Calculated properties

crystal  space group  case  functional  remark  highest-frequency Γ mode without LO–TO splitting [1/cm]
ZrTi2GeO8  #82  same cell size and shape as Hf2ZrGeO8  PBEsol0  without LO-TO splitting  740
Ba3Al2MoO9  #164  at p = 4 GPa  DFT-HSE06  without LO-TO splitting  786
HRhSe2  #31  same cell size and shape as HRhS2  HSE06+D3(BJ)  without LO-TO splitting  2347
Pd2CuZn  #99  -  PET-MAD-S 1.6 (machine-learned potential)  doubtful: it relaxed to a cell whose proportions differ from the given one's by over 8%; without LO-TO splitting  208
Ti6ZnGa  #200  -  DFT-HSE06  without LO-TO splitting  364
PbSiS2Se2  #5  -  DFT-r2SCAN  without LO-TO splitting  535
VNb2W3  #123  -  DFT-HSE06  without LO-TO splitting  314
Nb3Co2Cu  P-3m1  +2% uniaxial strain along [11-20]  DFT-PBEsol  without LO-TO splitting  262
Hf2Zr2S3Se5  #156  (0001) biaxial strain, ε = +3%  r2SCAN+D3(BJ)  without LO-TO splitting  305
InGaS2  #11  -  DFT (LDA)  without LO-TO splitting  426
Ga2Te5  #87  +2.25% strain along [100], no Poisson relaxation  DFT (LDA)  without LO-TO splitting  231
Zr2Mo2C3Si  #44  -  PET-MAD-S 1.6 (machine-learned potential)  without LO-TO splitting  625